[HSE] K3MoN3 (Cmcm, no. 63): calculated Eg = 2.18 eV
[r²SCAN] Ag5Zn3 (P4/mmm): calculated Eg = 0.00 eV
[HSE] TcHBrCl6 (P1): calculated Eg = 2.67 eV
[HSE] Y6CrGe2S14 (P1, no. 1): calculated Eg = 1.75 eV
[HSE] Ca2RhIrN2 (Pmmm, no. 47): calculated Eg = 0.00 eV
[r²SCAN] Cs2Hg3F8 (C2/m, no. 12): calculated Eg = 2.52 eV
[HSE] CsGeNbS5 (P-1, no. 2): calculated Eg = 1.64 eV
[HSE] Cd(BF4)Br (C2/m): calculated Eg = 4.70 eV
[r²SCAN] Y3ScGa2 (Ibam, no. 72): calculated Eg = 0.00 eV
[HSE] KIrV2O8 (C2/m): calculated Eg = 0.00 eV
[HSE] Li2PaPuCl8 (P-1, no. 2): calculated Eg = 0.37 eV
[r²SCAN] ScPt2Zn (P4/mmm, no. 123): calculated Eg = 0.00 eV
[HSE] FrRh(SO4)2 (P-1): calculated Eg = 3.60 eV
[HSE] Zn3CoAl8O16 (P-4m2): calculated Eg = 5.04 eV
[r2SCAN+rVV10] Ba3Sr3Sb2P4 (P-62m, no. 189): calculated Eg = 0.60 eV
[HSE] LiCmMo2O8 (I-4, no. 82): calculated Eg = 4.52 eV